Calculated properties

- Au6Ag2Ge [Cmmm], (110) surface, 13.8 Å film: PET-MAD-S 1.6 (machine-learned potential) surface energy 0.87 J/m^2
- scandium(II) oxide (ScO) [R-3m], (11-20)-oriented surface, d_slab = 13.1 Å: DFT (r2SCAN) surface energy 1.22 J/m^2
- YCo₄Sn₂Ge₄ [I-42m], (100)-oriented surface, d_slab = 9.8 Å: HSE12s (remark: doubtful: it includes the strain energy of another functional's geometry) surface energy 1.61 J/m^2
- Sr₂MgBi₂ [Cmc2₁], (110)-oriented surface, d_slab = 9.4 Å: optPBE-vdW (remark: doubtful: it includes the strain energy of another functional's geometry) surface energy 0.77 J/m^2